Task: estimate the DFT-r2SCAN result for a Zn atom (bonded to 4 O; 3.95 Å from the defect) at an O vacancy holding one H (charge +1; as H on metal; the missing O was bonded to 3 In and 1 Zn; nearest metals In at 2.0 Å, In at 2.1 Å, Zn at 2.5 Å, In at 2.6 Å and Zn at 3.2 Å) in amorphous multicomponent oxide with In, Ga and Zn cations in a mole ratio of 2:1:3 (remark: not checked against measurements; a learned potential made the glass; without the cell's charged background, about 0.2 eV higher per unit of positive charge; with the core hole its sign may differ).
Answer: Zn 1s BE shift (initial state only) vs. mean Zn BE of the defect-free film 0.17 eV and initial-state Zn 1s core-level shift (CLS) from the same atom's binding energy in the pristine structure 0.09 eV

Task: estimate the DFT-HSE06 result for Rh on Li's site in ferroelectric LiTaO3 (space group R3c) (remark: less sure for a partly filled d or f shell; the host's gap is unsure).
Answer: transition level ε(4+/3+) measured from the VBM 0.93 eV, transition level ε(4+/3+) measured down from the CBM 4.50 eV, transition level ε(3+/2+) measured from the VBM 1.38 eV, transition level ε(3+/2+) measured down from the CBM 4.05 eV, transition level ε(0/2-) measured from the VBM 4.63 eV and transition level ε(0/2-) measured down from the CBM 0.80 eV

Q: What does PBEsol on HSE06 geometries give for yttrium-site germanium complexed with yttrium-site aluminum in cubic Y2O3 (space group Ia-3) (charge 0, spin 1/2, on the Y site with 6 O at a mean 2.28 Å and the Y site with 6 O at a mean 2.28 Å, about C1 symmetry, nucleus: Y with 6 O at 2.25 to 2.37 Å, 3.79 Å from the atom with the most spin) (remark: this charge is never the stable one; the isotropic part lacks core polarization)?
A: The ⁸⁹Y isotropic hyperfine coupling constant is -8.78 MHz and the A_dip(⁸⁹Y) (A∥ = A_iso + 2A_dip) is -0.88 MHz.

Q: What does DFT-r2SCAN give for N on Ge's site next to Sn on Ge's site in diamond-cubic Ge (space group Fd-3m) (at the measured lattice, charge -1, Cs symmetry, atom: the defect's N, with 2 Ge and 1 Sn as neighbours) (remark: the structure may be metastable in r2SCAN)?
A: The largest wavenumber from the one-atom partial Hessian (rest of the lattice frozen) is 601 cm^-1, the Einstein-oscillator wavenumber ν̃_E for one atom vibrating along its second-stiffest axis in an otherwise rigid lattice is 523 cm^-1 and the single-atom vibrational frequency in the softest direction with all other atoms frozen is 176 cm^-1.

Q: What does PBE0-D3(BJ)//ωB97X-D3(BJ) give for the reaction NbCl5(C2H4)(g) + e⁻ → NbCl5(g) + C2H4⁺(g) + 2e⁻ (remark: not checked against measurements)?
A: The thermodynamic threshold (T = 0 K) is 10.47 eV.

Task: estimate the DFT-PBEsol result for a (100) superlattice of anatase TiO2 and SnO2 (2 and 1 cation planes in turn, stress-free, space group Imma, the ideal anatase cell's axes) (remark: not checked against measurements).
Answer: lattice parameter a 3.810 Å, lattice constant b 3.876 Å, c 9.884 Å and cell volume per formula unit 36.49 Å3

Task: estimate the optB88-vdW//rev-vdW-DF2 result for the reaction Ta((CH3)3CN)(N(CH3)2)* → Ta(N(CH3)2)* + (CH3)3CN* on Al-terminated Al3Ta(110) precovered with 17.2 Al per nm² (1.4 nm² cell) (remark: this method puts whole depositions too far uphill; the surface itself rearranges; an adsorbed state may be short-lived).
Answer: ΔEr (each adsorbed species calculated separately) -0.35 eV

Task: estimate the r²SCAN with semicore states result for an O atom (bonded to 4 Ga at 1.91 to 2.28 Å) in Ga2O3 (amorphous) (pristine structure from quench run 6) (remark: such values missed their lab check; a learned potential made the glass).
Answer: ¹⁷O C_Q 3.89 MHz

Task: estimate the DD-r²SCAN + one-dimensional multiphonon theory with HSE06 coupling result for Zn on Ga's site next to a vacancy of Ga in InGaZnO4 (space group P2/m) (with its cations ordered, net spin 3 μB at charge +1 and 2 μB at charge 0, in a metastable form at charge +1) (remark: the same atoms are lower as another defect; from an extrapolated curve; such values missed their lab check badly, and real capture can be far faster).
Answer: direct MPE hole capture cross section at 300 K (initial charge 0) 1.4e-14 cm²

Task: estimate the ωB97M-V//ωB97X-D3(BJ) result for the gas-phase dissociative electron attachment e⁻ + MgPh2 → MgPh + Ph⁻ (remark: not checked against measurements).
Answer: thermodynamic threshold (T = 0 K) 2.03 eV

Task: estimate the DFT-HSE06 result for Si on Ge's site next to a vacancy of Ge in rutile GeO2 (space group P42/mnm) (charge -2, spin 1, about C1 symmetry, nucleus: O with 2 Ge at 1.77 to 1.78 Å, 2.91 Å from the atom with the most spin).
Answer: smallest-magnitude principal value of the ¹⁷O hyperfine tensor -1.69 MHz, ¹⁷O principal hyperfine coupling constant (middle by magnitude) -2.20 MHz, ¹⁷O HFC principal value Aii (greatest in magnitude) -6.90 MHz and core-polarisation term of the isotropic ¹⁷O HFCC 1.29 MHz

Task: estimate the r²SCAN+rVV10 result for initially unpassivated silver (111) surface with fluorine adsorbed to an areal density of 27.8 atoms/nm² (0.86 nm² supercell) (remark: a rebuilt layer, which a real surface needn't reach; from a provisional projection).
Answer: mean ICOHP of the intact Ag–Ag back bonds before modification, for surface Ag bonded to 3 F of the added atoms -0.60 eV and ICOHP_avg,after of retained Ag–Ag back bonds for surface Ag coordinated by 3 added F -0.58 eV

Task: estimate the PBEsol ΔSCF on r²SCAN+rVV10 geometries result for an O atom (bonded to O, and to Ge of the surface) of intact adsorbed O3 on bare Si0.5Ge0.5(100), with buckled dimers (p(2×2)) (coverage 0.82 per nm²) (remark: one random arrangement of the alloy; at best metastable, as a reacted form is lower; less sure, as electrons probably drifted into a level that the hole pulls down).
Answer: O 1s BE (vs. E_vac of the adsorbate-free surface, one-point calibration to experiment) 536.76 eV

Q: What does DFT-r2SCAN give for an O vacancy with added F near the interface of SiO2 on Si(001) (model 3) (0.4 Å into the amorphous SiO2 from interface 1) (remark: one site in one model; not checked against measurements)?
A: The Eb,F (positive if bound) w.r.t. interstitial F 5.2 Å into amorphous SiO2 at EF = EV(Si) is 1.89 eV.

Q: What does BEEF-vdW + harmonic transition-state theory on rescaled rev-vdW-DF2 geometries and vibrations give for outward F diffusion at the mixed Si/Ti-terminated (131) surface of C54-TiSi2 (axes a < b < c, the most weakly bound atom of an adsorbed layer of 5.4 F atoms/nm² (4 per cell), with the others left on the surface, from its most stable site 2.15 to 4.3 Å deep to that up to 2.15 Å deep) (remark: not checked against measurements; metastable, as a structure with a displaced host atom lies lower; the saddle leads to a state with a displaced host atom)?
A: The log₁₀[k(200 °C)/s⁻¹] is -0.5, the log₁₀[k(300 °C)/s⁻¹] is 1.8 and the log₁₀[k(400 °C)/s⁻¹] is 3.5.

Q: What does optB86b-vdW on r²SCAN geometries give for a sodium interstitial defect in titanium carbide TiC (space group Fm-3m) (remark: not checked against measurements; it pushes an atom of C off its site)?
A: The solution energy of Na relative to bulk Na is 7.28 eV.